{"compound": "W2Se3Te", "space_group": "No. 156", "system": "+3% (0001) biaxial strain", "method": "rVV10", "energy relative to the unstrained cell [meV/atom]": 22.36, "mean in-plane stress, positive in tension [GPa]": 5.051}
{"compound": "AlBN2", "space_group": "No. 26", "system": "+1% (001) biaxial strain", "method": "r2SCAN meta-GGA", "energy relative to the unstrained cell [meV/atom]": 2.633, "mean in-plane stress, positive in tension [GPa]": 5.694}
{"compound": "Sr3Ti2ZrO9", "space_group": "P-3m1", "system": "+2.4% biaxial strain in the (0001) plane, other dimensions held", "method": "r2SCAN meta-GGA", "remark": "doubtful: two programs disagree under PBEsol", "energy relative to the unstrained cell [meV/atom]": 18.47}
{"compound": "Li2Tl2STe3", "space_group": "No. 5", "system": "(001) plane strained biaxially by +1%, remaining dimensions unchanged", "method": "DFT (PBEsol)", "energy relative to the unstrained cell [meV/atom]": 1.167, "mean in-plane stress, positive in tension [GPa]": 0.602}
{"compound": "InGaSb2", "space_group": "No. 115", "system": "strained +3.6% in shear between [110] and [001]", "method": "SOGGA", "energy relative to the unstrained cell [meV/atom]": 3.630, "shear stress [GPa]": 1.069}
{"compound": "ScGaN2", "space_group": "R-3m", "system": "+1.6% uniaxial strain along [11-20]", "method": "DFT (PBEsol)", "energy relative to the unstrained cell [meV/atom]": 2.139, "uniaxial stress, positive in tension [GPa]": 4.309}
{"compound": "HfNi5", "space_group": "No. 65", "system": "-1.5% (100) biaxial strain", "method": "r2SCAN meta-GGA", "energy relative to the unstrained cell [meV/atom]": 4.180, "mean in-plane stress, positive in tension [GPa]": -4.051}
{"compound": "rhombohedral indium(III) oxide", "system": "-1.5% (11-20) biaxial strain", "method": "PET-OMAD-S+D3(BJ) (machine-learned potential)", "energy relative to the unstrained cell [meV/atom]": 4.273, "mean in-plane stress, positive in tension [GPa]": -3.735}
{"compound": "CsK2ScP2O8", "space_group": "No. 164", "system": "-2.4% [11-20] uniaxial strain", "method": "PET-OMAD-S (machine-learned potential)", "energy relative to the unstrained cell [meV/atom]": 3.565, "uniaxial stress, positive in tension [GPa]": -3.109}
{"compound": "gold (Au)", "system": "+0.75% [111] uniaxial strain", "method": "PET-OMat-S (machine-learned potential)", "energy relative to the unstrained cell [meV/atom]": 0.060, "uniaxial stress, positive in tension [GPa]": 0.137}
{"compound": "Al2B3N5", "space_group": "R3m", "system": "-1.5% biaxial strain in the (0001) plane", "method": "r²SCAN+D3(BJ)", "energy relative to the unstrained cell [meV/atom]": 7.609, "mean in-plane stress, positive in tension [GPa]": -11.00}
{"compound": "SrSc2O4", "space_group": "Ama2", "system": "+0.5% biaxial strain in the (010) plane", "method": "rigid-ion Morse (force field)", "energy relative to the unstrained cell [meV/atom]": 0.235, "mean in-plane stress, positive in tension [GPa]": 0.398}
{"compound": "tetragonal zircon BVO", "system": "+1.5% (001) biaxial strain", "method": "DFT-LDA", "energy relative to the unstrained cell [meV/atom]": 3.766, "mean in-plane stress, positive in tension [GPa]": 3.022}
{"compound": "NaIn3P2Te2", "space_group": "No. 115", "system": "(001) plane strained biaxially by -3%, remaining dimensions unchanged", "method": "r2SCAN meta-GGA", "energy relative to the unstrained cell [meV/atom]": 17.11, "mean in-plane stress, positive in tension [GPa]": -3.111}
{"compound": "Sr4GeTeI2", "space_group": "No. 10", "system": "+1.5% [100] uniaxial strain", "method": "PET-OMAD-S (machine-learned potential)", "energy relative to the unstrained cell [meV/atom]": 0.885, "uniaxial stress, positive in tension [GPa]": 0.507}
{"compound": "chalcopyrite-type zinc tin antimonide", "system": "-3% [110] uniaxial strain, lateral dimensions fixed", "method": "r2SCAN meta-GGA", "energy relative to the unstrained cell [meV/atom]": 8.419, "uniaxial stress, positive in tension [GPa]": -2.927}
{"compound": "wurtzite AlAs", "space_group": "P63mc", "system": "-3.6% uniaxial strain along [0001], other dimensions held", "method": "GFN1-xTB (tight binding)", "energy relative to the unstrained cell [meV/atom]": 12.44, "uniaxial stress, positive in tension [GPa]": -5.242}
{"compound": "Ni5Al", "space_group": "Cmmm", "system": "-4.5% uniaxial strain along [001]", "method": "HSE06 hybrid DFT", "remark": "doubtful", "energy relative to the unstrained cell [meV/atom]": 8.703, "uniaxial stress, positive in tension [GPa]": -2.791}
{"compound": "Zr3TiO8", "space_group": "P-43m", "system": "+1.6% biaxial strain in the (001) plane, other dimensions held", "method": "rigid-ion Morse (force field)", "energy relative to the unstrained cell [meV/atom]": 10.57, "mean in-plane stress, positive in tension [GPa]": 9.136}
{"compound": "NaGaO2", "space_group": "R-3m", "system": "+1% biaxial strain in the (0001) plane", "method": "PET-OMat-S (machine-learned potential)", "energy relative to the unstrained cell [meV/atom]": 2.071, "mean in-plane stress, positive in tension [GPa]": 3.064}
{"compound": "zinc silicon nitride (ZnSiN2)", "space_group": "No. 160", "system": "strained +4.5% in shear between [1-100] and [0001]", "method": "optB88-vdW", "energy relative to the unstrained cell [meV/atom]": 4.882, "shear stress [GPa]": 3.198}
{"compound": "CdZn2S2Se", "space_group": "C222", "system": "+0.5% biaxial strain in the (001) plane", "method": "r2SCAN meta-GGA", "energy relative to the unstrained cell [meV/atom]": 0.360, "mean in-plane stress, positive in tension [GPa]": 0.567}
{"compound": "In3Al2P2As3", "space_group": "No. 44", "system": "strained +1.5% in shear between [100] and [001]", "method": "MACE-MPA-0 (machine-learned potential)", "energy relative to the unstrained cell [meV/atom]": 0.738, "shear stress [GPa]": 0.611}
{"compound": "WMo3Se8", "space_group": "P-6m2", "system": "-0.75% uniaxial strain along [11-20]", "method": "PET-OMAD-S+D3(BJ) (machine-learned potential)", "energy relative to the unstrained cell [meV/atom]": 0.595, "uniaxial stress, positive in tension [GPa]": -1.372}